Task: estimate the revPBE result for MnFeB8 (P2/m, No. 10) (-3% uniaxial strain along [001]).
Answer: electronic DOS in a window of about ±0.2 eV centered on the Fermi energy 0.163 states/eV per atom, spin polarisation in the vicinity of the Fermi level -13.53 % and maximum site-projected spin moment 0.509 μ_B

Q: What does GGA-PBE give for NiZnSn2 (P-3m1, No. 164)?
A: The electronic DOS in a window of about ±0.2 eV centered on the Fermi energy is 0.385 states/eV per atom and the average band velocity magnitude at EF is 8.881 10⁵ m/s.

Q: What does GGA-PBE give for Cu3Mg (P-3m1, No. 164) (at 2 GPa)?
A: The electronic DOS in a window of about ±0.2 eV centered on the Fermi energy is 0.299 states/eV per atom and the average band velocity magnitude at EF is 9.513 10⁵ m/s.

Q: What does r²SCAN give for CsCl-type CoSi (Pm-3m, No. 221)?
A: The electronic DOS in a window of about ±0.2 eV centered on the Fermi energy is 0.317 states/eV per atom, the average band velocity magnitude at EF is 4.014 10⁵ m/s, the spin polarisation in the vicinity of the Fermi level is -40.86 % and the maximum site-projected spin moment is 0.982 μ_B.

Q: What does PBE+SOC give for hcp Pt (P63/mmc) (remark: doubtful)?
A: The electronic DOS in a window of about ±0.2 eV centered on the Fermi energy is 1.671 states/eV per atom.

Q: What does rev-vdW-DF2 give for AlPSe3 (R-3, No. 148) (on the lattice of FePSe3) (remark: doubtful: it relaxed to a cell whose proportions differ from the given one's by over 8%)?
A: The electronic DOS in a window of about ±0.2 eV centered on the Fermi energy is 0.387 states/eV per atom.

Q: What does GGA-PBE give for MoWO5 (I4mm)?
A: The electronic DOS in a window of about ±0.2 eV centered on the Fermi energy is 0.413 states/eV per atom.

Q: What does GGA-PBE give for Cd3SeTe2 (C222, No. 21) (-4.5% biaxial strain in the (100) plane)?
A: The electronic DOS in a window of about ±0.2 eV centered on the Fermi energy is 0.008 states/eV per atom, the strain energy Es is 25.64 meV/atom and the avg. in-plane stress (+ = tension) is -2.970 GPa.